Calculated properties

r²SCAN run on monoclinic Y₂Cu₇In₃ [P2/m] finished: heat of formation = -0.25 eV per atom
r2SCAN+rVV10 run on triclinic C₂₂H₂₄CdCl₂N₈O₂S₂ [P-1] finished: heat of formation = -0.11 eV per atom
r²SCAN run on Zr2Ni3IrSi4 [P-4m2] finished: heat of formation = -0.89 eV per atom
r²SCAN run on orthorhombic Mn₂CoSi [Pmmm] finished: heat of formation = -0.27 eV per atom
r2SCAN+rVV10 run on orthorhombic Hf₃TiBi₄ [Pmmn] finished: heat of formation = -0.23 eV per atom
r²SCAN run on tetragonal WNi₆Ag [P4/mmm] finished: heat of formation = 0.07 eV per atom
r2SCAN+rVV10 run on rhombohedral CaAg₂SnBr₆ [R-3] finished: heat of formation = -1.08 eV per atom
r²SCAN run on monoclinic CmSbO₄ [P2₁/c] finished: heat of formation = -2.48 eV per atom
r²SCAN run on monoclinic AcAg₂O₄ [C2/c] finished: heat of formation = -1.49 eV per atom
r2SCAN+rVV10 run on monoclinic SrGa₂Cl₈ [P2/c] finished: heat of formation = -1.84 eV per atom
r²SCAN run on orthorhombic Y₆Ru₅Zn [Immm] finished: heat of formation = -0.34 eV per atom
r²SCAN run on tetragonal SrPd₂InSn [P4/nmm] finished: heat of formation = -0.73 eV per atom
r²SCAN run on orthorhombic Zn₅Ga₂ [Ibam] finished: heat of formation = 0.08 eV per atom
r2SCAN+rVV10 run on tetragonal Ge₅AsTe₄ [I4/mmm] finished: heat of formation = 0.05 eV per atom
r²SCAN run on tetragonal ZnO [I4cm] finished: heat of formation = -1.54 eV per atom; vs experimental value: ZnO (zincite, P63mc): formation enthalpy -83.7 kcal/mol (298 K)
r2SCAN+rVV10 run on trigonal CaRe₃(OH)₃S₄·3H₂O [P-3] finished: heat of formation = -1.20 eV per atom
r²SCAN run on rhombohedral MgZr₂C [R-3m] finished: heat of formation = -0.56 eV per atom
r2SCAN+U+rVV10 run on monoclinic KCuPuBr₆ [C2/c] finished: heat of formation = -1.41 eV per atom
r2SCAN+U run on triclinic Zn₂V₄O₉ [P-1] finished: heat of formation = -2.25 eV per atom
r²SCAN run on Mg4Ga3 [P63/m] finished: heat of formation = -0.07 eV per atom
r²SCAN run on monoclinic Ag₂US₃ [C2/m] finished: heat of formation = -0.94 eV per atom
r²SCAN run on tetragonal CaAu₂Al₂ [P4/nmm] finished: heat of formation = -0.69 eV per atom
r2SCAN+U run on orthorhombic Ba₈Mn₈O₂₃ [Amm2] finished: heat of formation = -2.55 eV per atom
r²SCAN run on monoclinic SrHfS₃ [P2₁/m] finished: heat of formation = -2.03 eV per atom
r2SCAN+rVV10 run on monoclinic BaPt₂SnBi [P2₁/m] finished: heat of formation = -0.78 eV per atom
r²SCAN run on cubic Fr₂LiScF₆ [Fm-3m] finished: heat of formation = -3.50 eV per atom
r²SCAN run on rhombohedral Zr₂Co₃Ir [R-3m] finished: heat of formation = -0.43 eV per atom
r2SCAN+rVV10 run on monoclinic C₆H₆Br₃N [P2₁/m] finished: heat of formation = -0.11 eV per atom
r2SCAN+rVV10 run on monoclinic Cs₃Sm₂AcSe₆ [C2/m] finished: heat of formation = -2.05 eV per atom
r²SCAN run on cubic FeIr₇ [Fm-3m] finished: heat of formation = -0.07 eV per atom
r²SCAN run on Zr6RuN [P-1] finished: heat of formation = -0.64 eV per atom
r2SCAN+rVV10 run on rhombohedral Y₈SnGe₃Te₄ [R-3m] finished: heat of formation = -1.39 eV per atom